formula; symmetry; functional; result
Ho₂CuB₈O₁₆; Pbam; r2SCAN+U; "2p orbital population per O atom (occupied states) 4.9; normalized first moment of the occupied O 2p projected density of states about the VBM -3.53 eV"
V12CrSn3; Pmmm; r²SCAN; "3d orbital population per V atom (occupied states) 4.0; band center ε_3d − E_F of occupied V states -1.53 eV; 3d orbital population per Cr atom (occupied states) 5.1; band center ε_3d − E_F of occupied Cr states -1.91 eV; 5s orbital population per Sn atom (occupied states) 1.3; band center ε_5s − E_F of occupied Sn states -8.63 eV"
Ac₃O₄At; P4/mmm; r²SCAN; "6d orbital population per Ac atom (occupied states) 1.2; normalized first moment of the occupied Ac 6d projected density of states about the VBM -1.60 eV; 5f orbital population per Ac atom (occupied states) 0.4; normalized first moment of the occupied Ac 5f projected density of states about the VBM -1.01 eV; 2p orbital population per O atom (occupied states) 4.7; normalized first moment of the occupied O 2p projected density of states about the VBM -1.03 eV"
La2Pd3SnGe4; P-4m2; r²SCAN; "5s orbital population per Sn atom (occupied states) 1.3; band center ε_5s − E_F of occupied Sn states -8.16 eV; 5p orbital population per Sn atom (occupied states) 2.5; band center ε_5p − E_F of occupied Sn states -4.28 eV; 4s orbital population per Ge atom (occupied states) 1.4; band center ε_4s − E_F of occupied Ge states -8.85 eV"
ZnV3O7; Pnma; r2SCAN+U; "3d orbital population per Zn atom (occupied states) 9.9; normalized first moment of the occupied Zn 3d projected density of states about the VBM -5.92 eV; 3d orbital population per V atom (occupied states) 3.0; normalized first moment of the occupied V 3d projected density of states about the VBM -3.52 eV; 2p orbital population per O atom (occupied states) 4.9; normalized first moment of the occupied O 2p projected density of states about the VBM -4.12 eV"
rubidium uranate; I4/mmm; r²SCAN; "4p orbital population per Rb atom (occupied states) 5.9; normalized first moment of the occupied Rb 4p projected density of states about the VBM -9.71 eV; 6d orbital population per U atom (occupied states) 1.8; normalized first moment of the occupied U 6d projected density of states about the VBM -3.15 eV; 5f orbital population per U atom (occupied states) 2.5; normalized first moment of the occupied U 5f projected density of states about the VBM -1.92 eV"
NaTlSn₂I₆; R3; r2SCAN+rVV10; "6s orbital population per Tl atom (occupied states) 2.0; normalized first moment of the occupied Tl 6s projected density of states about the VBM -4.84 eV; 6p orbital population per Tl atom (occupied states) 0.9; 5s orbital population per Sn atom (occupied states) 1.9; normalized first moment of the occupied Sn 5s projected density of states about the VBM -6.10 eV; 5p orbital population per Sn atom (occupied states) 1.7"
Ga2Te2Se; Cc; r2SCAN+rVV10; "4s orbital population per Ga atom (occupied states) 1.1; normalized first moment of the occupied Ga 4s projected density of states about the VBM -7.41 eV; 4p orbital population per Ga atom (occupied states) 1.8; 5s orbital population per Te atom (occupied states) 1.7; normalized first moment of the occupied Te 5s projected density of states about the VBM -11.05 eV; 5p orbital population per Te atom (occupied states) 4.2"
La₆Ag₅Au; Cmmm; r²SCAN; "5d orbital population per Au atom (occupied states) 9.5; band center ε_5d − E_F of occupied Au states -4.87 eV"
Mg6AgAu; P-6m2; r²SCAN; "4d orbital population per Ag atom (occupied states) 9.9; band center ε_4d − E_F of occupied Ag states -5.34 eV; 5d orbital population per Au atom (occupied states) 9.8; band center ε_5d − E_F of occupied Au states -5.03 eV"
C₁₀H₇FN₂O₂; P2₁; r2SCAN+rVV10; "2p orbital population per N atom (occupied states) 3.7; normalized first moment of the occupied N 2p projected density of states about the VBM -6.13 eV; 2p orbital population per F atom (occupied states) 5.2; normalized first moment of the occupied F 2p projected density of states about the VBM -6.19 eV"
CsBaBiCl₆; P3̄1c; r2SCAN+rVV10; "5p orbital population per Cs atom (occupied states) 6.0; normalized first moment of the occupied Cs 5p projected density of states about the VBM -6.08 eV; 5p orbital population per Ba atom (occupied states) 6.0; normalized first moment of the occupied Ba 5p projected density of states about the VBM -10.80 eV; 6s orbital population per Bi atom (occupied states) 2.0; normalized first moment of the occupied Bi 6s projected density of states about the VBM -8.53 eV"
Rb₃AgNp₂O₉; P3̄m1; r²SCAN; "4p orbital population per Rb atom (occupied states) 5.9; normalized first moment of the occupied Rb 4p projected density of states about the VBM -9.39 eV; 4d orbital population per Ag atom (occupied states) 9.8; normalized first moment of the occupied Ag 4d projected density of states about the VBM -1.68 eV; 6d orbital population per Np atom (occupied states) 1.8; normalized first moment of the occupied Np 6d projected density of states about the VBM -3.85 eV"
Cs₂HgSe₂; Pbam; r2SCAN+rVV10; "5p orbital population per Cs atom (occupied states) 6.0; normalized first moment of the occupied Cs 5p projected density of states about the VBM -7.99 eV; 5d orbital population per Hg atom (occupied states) 9.9; normalized first moment of the occupied Hg 5d projected density of states about the VBM -6.59 eV; 4p orbital population per Se atom (occupied states) 5.1; normalized first moment of the occupied Se 4p projected density of states about the VBM -0.96 eV"
Ca₃Y₂Sb₃O₁₄; C2/m; r²SCAN; "4d orbital population per Y atom (occupied states) 1.1; band center ε_4d − E_F of occupied Y states -2.08 eV; 5s orbital population per Sb atom (occupied states) 0.7; band center ε_5s − E_F of occupied Sb states -7.80 eV; 5p orbital population per Sb atom (occupied states) 1.1; band center ε_5p − E_F of occupied Sb states -4.43 eV"
Al(NH3)2F3; C2/m; r2SCAN+rVV10; "3p orbital population per Al atom (occupied states) 0.6; normalized first moment of the occupied Al 3p projected density of states about the VBM -3.36 eV; 2p orbital population per N atom (occupied states) 4.3; normalized first moment of the occupied N 2p projected density of states about the VBM -3.77 eV; 1s orbital population per H atom (occupied states) 0.4; normalized first moment of the occupied H 1s projected density of states about the VBM -4.98 eV"
Ba₂As₂Se₅; Cc; r2SCAN+rVV10; "5p orbital population per Ba atom (occupied states) 6.0; band center ε_5p − E_F of occupied Ba states -13.58 eV; 4s orbital population per As atom (occupied states) 1.8; band center ε_4s − E_F of occupied As states -11.32 eV; 4p orbital population per As atom (occupied states) 2.9; 4p orbital population per Se atom (occupied states) 4.8"
LaRhAl₂; Cmcm; r²SCAN; "5d orbital population per La atom (occupied states) 2.1; band center ε_5d − E_F of occupied La states -2.56 eV; 4f orbital population per La atom (occupied states) 0.2; band center ε_4f − E_F of occupied La states -1.82 eV; 4d orbital population per Rh atom (occupied states) 8.4; band center ε_4d − E_F of occupied Rh states -2.97 eV"
YGaAl; Pnma; r²SCAN; "4d orbital population per Y atom (occupied states) 2.2; band center ε_4d − E_F of occupied Y states -2.00 eV; 4s orbital population per Ga atom (occupied states) 1.0; band center ε_4s − E_F of occupied Ga states -6.86 eV; 4p orbital population per Ga atom (occupied states) 2.4; band center ε_4p − E_F of occupied Ga states -2.80 eV"
C₁₄H₃₀CuN₈O₂S₂; P1̄; r2SCAN+rVV10; "2p orbital population per N atom (occupied states) 3.6; normalized first moment of the occupied N 2p projected density of states about the VBM -5.08 eV; 1s orbital population per H atom (occupied states) 0.6; normalized first moment of the occupied H 1s projected density of states about the VBM -6.16 eV; 3p orbital population per S atom (occupied states) 4.4; normalized first moment of the occupied S 3p projected density of states about the VBM -2.70 eV"
C₁₄H₁₁Cl₂N; P2₁; r2SCAN+rVV10; "2p orbital population per C atom (occupied states) 2.8; normalized first moment of the occupied C 2p projected density of states about the VBM -5.02 eV; 1s orbital population per H atom (occupied states) 0.7; normalized first moment of the occupied H 1s projected density of states about the VBM -5.77 eV; 2p orbital population per N atom (occupied states) 3.5; normalized first moment of the occupied N 2p projected density of states about the VBM -3.47 eV"
Al₄Cr₂O₉; P3̄c1; r2SCAN+U; "3p orbital population per Al atom (occupied states) 0.7; normalized first moment of the occupied Al 3p projected density of states about the VBM -4.71 eV; 3d orbital population per Cr atom (occupied states) 4.1; normalized first moment of the occupied Cr 3d projected density of states about the VBM -1.98 eV; 2p orbital population per O atom (occupied states) 5.1; normalized first moment of the occupied O 2p projected density of states about the VBM -3.49 eV"
K4La3CeTe8; R-3m; r2SCAN+rVV10; "3p orbital population per K atom (occupied states) 6.0; normalized first moment of the occupied K 3p projected density of states about the VBM -14.13 eV; 5d orbital population per La atom (occupied states) 1.8; 4f orbital population per La atom (occupied states) 0.2; normalized first moment of the occupied La 4f projected density of states about the VBM -1.47 eV; 5d orbital population per Ce atom (occupied states) 1.8"
Ba₂Fe₃HP₆O₂₂; P1̄; r2SCAN+U; "5p orbital population per Ba atom (occupied states) 6.0; normalized first moment of the occupied Ba 5p projected density of states about the VBM -10.32 eV; 3d orbital population per Fe atom (occupied states) 5.6; normalized first moment of the occupied Fe 3d projected density of states about the VBM -5.68 eV; 1s orbital population per H atom (occupied states) 0.4; normalized first moment of the occupied H 1s projected density of states about the VBM -7.78 eV"
Sc12TiIn3; P4/mmm; r²SCAN; "3d orbital population per Sc atom (occupied states) 1.8; band center ε_3d − E_F of occupied Sc states -0.99 eV; 3d orbital population per Ti atom (occupied states) 2.8; band center ε_3d − E_F of occupied Ti states -0.77 eV; 5s orbital population per In atom (occupied states) 1.3; band center ε_5s − E_F of occupied In states -5.85 eV"
Hg2Ni2SF6; Fd-3m; r2SCAN+U; "5d orbital population per Hg atom (occupied states) 9.9; normalized first moment of the occupied Hg 5d projected density of states about the VBM -5.78 eV; 3d orbital population per Ni atom (occupied states) 8.1; normalized first moment of the occupied Ni 3d projected density of states about the VBM -1.80 eV; 3p orbital population per S atom (occupied states) 4.8; normalized first moment of the occupied S 3p projected density of states about the VBM -4.04 eV"
YPdPtIn; P3̄m1; r²SCAN; "5s orbital population per In atom (occupied states) 1.2; band center ε_5s − E_F of occupied In states -6.11 eV; 5p orbital population per In atom (occupied states) 2.1; band center ε_5p − E_F of occupied In states -3.11 eV"
LaY2Al; Immm; r²SCAN; "3p orbital population per Al atom (occupied states) 2.2; band center ε_3p − E_F of occupied Al states -1.59 eV"
YMg₂SnN; P4/mmm; r²SCAN; "4d orbital population per Y atom (occupied states) 2.2; band center ε_4d − E_F of occupied Y states -3.30 eV; 5s orbital population per Sn atom (occupied states) 1.5; band center ε_5s − E_F of occupied Sn states -8.08 eV; 5p orbital population per Sn atom (occupied states) 3.8; band center ε_5p − E_F of occupied Sn states -2.60 eV"
K₃(SeO₄)F; I4/mcm; r²SCAN; "3p orbital population per K atom (occupied states) 6.0; normalized first moment of the occupied K 3p projected density of states about the VBM -10.73 eV; 4p orbital population per Se atom (occupied states) 1.4; normalized first moment of the occupied Se 4p projected density of states about the VBM -4.87 eV; 2p orbital population per O atom (occupied states) 5.0; normalized first moment of the occupied O 2p projected density of states about the VBM -1.80 eV"
Cs2KPBr6; P21/c; r2SCAN+rVV10; "5p orbital population per Cs atom (occupied states) 6.0; normalized first moment of the occupied Cs 5p projected density of states about the VBM -7.17 eV; 3p orbital population per K atom (occupied states) 6.0; normalized first moment of the occupied K 3p projected density of states about the VBM -12.55 eV; 3p orbital population per P atom (occupied states) 2.4; 4p orbital population per Br atom (occupied states) 5.5"
LiMnH3; Pmmn; r²SCAN; "3d orbital population per Mn atom (occupied states) 5.8; band center ε_3d − E_F of occupied Mn states -3.19 eV; 1s orbital population per H atom (occupied states) 1.3; band center ε_1s − E_F of occupied H states -6.26 eV"